Calculated properties

RuSi (#221), S bound to the Si vacancy, S with 8 Ru and 5 Si neighbors
functional: r²SCAN
S vibrational energy ħω (lowest of three modes, frozen host lattice): 26 meV
S LVM energy (middle of 3 modes, fixed host): 29 meV
energy of the highest of the three local vibrational modes of S in a frozen host lattice: 29 meV

Ir (#225), vacancy-trapped sulfur, S adjacent to 8 Ir
functional: r²SCAN
S vibrational energy ħω (lowest of three modes, frozen host lattice): 26 meV
S LVM energy (middle of 3 modes, fixed host): 26 meV
energy of the highest of the three local vibrational modes of S in a frozen host lattice: 36 meV